Crystal	Symmetry	Case	Method	Result
La5Si3O	Fmmm, No. 69	Sb on the Si site (9-fold site), on 1 of 12 sublattice sites	hybrid DFT (HSE06)	density of states within about 0.4 eV of the Fermi level 0.637 states/eV per atom
BeZnCd8S4Te6	Pm, No. 6	-	PET-OMat-S (machine-learned potential)	transverse speed of sound in a polycrystal 1.773 km/s; elastic Debye temperature 190.5 K
ordered Sn0.3Si0.7	Imm2, No. 44	N on the Si site (site 1 of 7), on 1 of 21 sublattice sites	DFT (LDA)	density of states within about 0.4 eV of the Fermi level 0.174 states/eV per atom
CoNiAl3	Imm2, No. 44	(010) facet, 5.5 Å thick	MACE-MPA-0 (machine-learned potential)	surface energy 1.67 J/m²